Simulation summary

ScInS3, neutral S vacancy (next to 2 In and 1 Sc) in a sheet, 20-atom cell by HSE06 (remark: doubtful) => E_vac − E_VBM 6.76 eV
NaCdSbS3 (C2/c), (001) surface plane, 16.5 Å thin film by HISS => E_vac − E_VBM 5.67 eV
ordered In0.5Ga0.5Se (C2/m), 2D form, layer number N = 1 by rev-vdW-DF2 => E_vac − E_VBM 5.99 eV
MoO2Cl2, F substitutional on O (F_O) (site 2 of 2) in a sheet, 1-in-8 replacement by r2SCAN => E_vac − E_VBM 6.70 eV
InSiTe3 (P-31m), 2D form, 2-layer-thick film by PBEsol+D3 => E_vac − E_VBM 5.16 eV
Cu2Ge3O8 (C2/m), (110) surface plane, 9.7 Å thin film by PBEsol (remark: not the ground state) => E_vac − E_VBM 6.46 eV
fluorite CaF2, (311) surface plane, 9.8 Å thin film by r2SCAN => E_vac − E_VBM 7.79 eV [measured: CaF2 (Fm-3m): ionisation energy 11.96 eV (printed as work function, counted from valence band top)]
Zr2N2O (I4/mmm), (100) surface plane, 12.0 Å thin film by r2SCAN+rVV10 => E_vac − E_VBM 4.90 eV
Ge5S2SeTe2 (Cm), (010) surface plane, 4.0 Å thin film by WC => E_vac − E_VBM 4.87 eV
Sr2ScNbO6 (P21/c), (010) surface plane, 8.5 Å thin film by rev-vdW-DF2 => E_vac − E_VBM 6.11 eV
MoO2, (111)-oriented film, film thickness ~8 Å by HSE06 => E_vac − E_VBM 5.99 eV
Pb2RuBiO6, (001)-oriented film, ca. 8 Å thick, in the ordered crystal's own setting, outermost Pb sites occupied by Ba by HISS => E_vac − E_VBM 3.84 eV
KLi2SbSe4 (I-42m), (100) surface, 10.5 Å film by r2SCAN => E_vac − E_VBM 6.09 eV
BSe (Fmm2), sheet, 4 layers by rVV10 => E_vac − E_VBM 5.31 eV
Sn2WMo2S10 (Cm), 2D form, layer number N = 1 by LDA => E_vac − E_VBM 5.89 eV
SnPtSe4 (C2/m), 2D form, layer number N = 1 by MS2 => E_vac − E_VBM 5.70 eV
Sb2STe2, sheet by PBEsol+D3(BJ) (remark: doubtful) => E_vac − E_VBM 5.32 eV
Fr2NbSeBr5 (I4mm), (100) surface plane, 7.6 Å thin film by HSE12 => E_vac − E_VBM 6.95 eV
CdHgZn3Te5 (Cm), (010) surface, 6.6 Å film by r2SCAN => E_vac − E_VBM 5.39 eV
La2RuAlO6 (R-3), (11-20) surface plane, 8.3 Å thin film by r2SCAN+D3(BJ)-ATM => E_vac − E_VBM 4.39 eV
BaSrCdAs2 (Cmc21), (100) surface, 4.5 Å film by r2SCAN => E_vac − E_VBM 2.61 eV
CuBiSF2 (Cmcm), (100) surface plane, 5.8 Å thin film by r2SCAN => E_vac − E_VBM 6.10 eV
Ba2AuN (R3m), (11-20) surface plane, 6.0 Å thin film by BEEF-vdW => E_vac − E_VBM 2.78 eV
CdAt2 (R-3m), 2D form, 4-layer-thick film by MGGAC => E_vac − E_VBM 6.39 eV